DFT results

NaAuBr4 (space group P-1) / r2SCAN+rVV10 / D_calc 4.99 g/cm^3 / energy relative to the most stable decomposition products 19 meV/atom / cohesive energy of the solid 2.51 eV/atom